Computed values

crystal, symmetry, theory, remark, formation enthalpy [eV atom⁻¹]
SnSiO4, P-42_1m, DFT (PBEsol), -, -2.22
FeZnPBr, Pm, DFT (PBE), -, -0.10
W3NbS5Se3, P3m1, r2SCAN+D3(BJ), -, -0.90
Cd2BeSSe2, I-4m2, DFT (PBE), -, -0.63
InPbSi, P6_3/mmc, DFT (PBEsol), -, 0.33
BaRu2Bi2, I4/mmm, DFT (r2SCAN), doubtful: it includes the strain energy of another functional's geometry, -0.16
CsLuHf2O6, Pmm2, RPBE, doubtful: it includes the strain energy of another functional's geometry, -2.84
HfZrGe2O8, I-4, TPSS, doubtful: it includes the strain energy of another functional's geometry, -2.67
TaVS5, C2/m, LAK, doubtful: it includes the strain energy of another functional's geometry, -0.74
YInGa2O6, R3, DFT (r2SCAN), doubtful: it includes the strain energy of another functional's geometry, -2.43
Ca2LaGeP, P4mm, DFT (PBEsol), -, -0.45
InGaAs2, P3m1, DFT (PBE), -, -0.26